Calculated properties

compound  symmetry  case  measured  theory  theoretical band-gap energy [eV]
Cr2MnP3  P-3m1  -  -  DFT (PBE)  0.0
ZrTi2MoSi8  C222  -1.2% uniaxial strain along [001]  -  rev-vdW-DF2  0.0
WP  P-6m2  -  WP (B31, Pnma): band gap = 0 eV (a metal, no gap)  PW91  0.0
Zr2TiO6  P-3m1  -  -  r2SCAN meta-GGA  2.3
Ba3Hf2SnO9  P-3m1  -  -  PW91  3.9
SbB7N8  Cm  +1.5% uniaxial strain along [010], other dimensions held  -  PBE+D3(BJ)  0.0
NiAs-type BaO  -  +1% biaxial strain in the (0001) plane, other dimensions held  unstrained BaO (rocksalt, Fm-3m): band gap = 4.0 eV  GW (G0W0@PBEsol)  3.6
cubic SrTiO3  Pm-3m  +0.75% shear strain between [110] and [001]  unstrained SrTiO3 (cubic perovskite, Pm-3m): band gap = 3.2 eV  GW (G0W0@LDA)  3.4
Mo2S2SeTe  P3m1  -1.5% biaxial strain in the (0001) plane  -  HSE06@PBE  0.9
Ni3Al  Pmmn  on the lattice of Cu3Al  unstrained Ni3Al (phase not stated): band gap = 0 eV (metallic, no gap)  DFT-LDA  0.0
ZrTiN2  R-3m  -  -  DFT (PBE)  0.0
ScTiC2  R-3m  +2% uniaxial strain along [0001]  -  DFT (PBEsol)  0.0